Simulation summary

Na5Ho4Si4O16F (I-4, No. 82) by DFT-r2SCAN => strongest infrared line wavenumber 934 cm^-1, I_IR of the strongest band 3132 km/mol, total IR intensity 17383 km/mol, ω_LO,max 1040 cm^-1
CaSn2O5 (P-1) by DFT-r2SCAN => phonon free energy at 50 K 65 meV/atom, phonon free energy at 100 K 64 meV/atom, phonon free energy at 200 K 55 meV/atom, phonon free energy at 298 K 38 meV/atom, phonon free energy at 600 K -49 meV/atom, phonon free energy at 1000 K -220 meV/atom
Hg2ZnSe3 (Cc, No. 9) by r²SCAN + spin-orbit coupling (remark: The undoped crystal's own electrons and holes change the coefficient by 10 μV/K or more up to 10¹⁹ per cm³ at 300 K, up to 10²⁰ at 600 K and up to 10²⁰ at 900 K, and the second set's often at heavier doping and lower temperature too. Those values, of which some even have their sign reversed, hang on the gap, and on giving electrons and holes the same relaxation time. r2SCAN usually makes a gap too narrow. HSE06 gives these bands a gap of 0.47 eV) => 300 K conductivity-to-relaxation-time ratio (undoped) 0.38 ×10¹⁸ per Ω m s, 600 K conductivity-to-relaxation-time ratio (undoped) 1.1 ×10¹⁸ per Ω m s, 900 K conductivity-to-relaxation-time ratio (undoped) 2.1 ×10¹⁸ per Ω m s
tin monoxide (Pmn2_1, No. 31) by r²SCAN + spin-orbit coupling => thermopower of the undoped material at 900 K assuming DOS-proportional scattering -784 μV/K
rhenium ditelluride (P-1, No. 2) by HSE06 + spin-orbit coupling => 600 K conductivity-to-relaxation-time ratio (undoped) 0.0039 ×10¹⁸ per Ω m s, 900 K conductivity-to-relaxation-time ratio (undoped) 0.091 ×10¹⁸ per Ω m s
AgCu2TaS4 (P-42m, No. 111), at T = 600 K by DFT-r2SCAN => phonon thermal conductivity along the a axis 1.6 W/(m K), lattice thermal conductivity κ_l in the b direction 1.6 W/(m K), κ_L along c 1.2 W/(m K)
TiW (Cmmm) by DFT-r2SCAN => phonon free energy at 50 K 31 meV/atom, phonon free energy at 100 K 28 meV/atom, phonon free energy at 200 K 11 meV/atom, phonon free energy at 298 K -18 meV/atom, phonon free energy at 600 K -148 meV/atom, phonon free energy at 1000 K -381 meV/atom
BiRhF6 (R-3, No. 148) by DFT-r2SCAN (remark: has imaginary modes) => phonon ω_min (imaginary modes negative) -24 cm^-1, highest lattice vibrational frequency 592 cm^-1, highest LO phonon frequency at Γ 581 cm^-1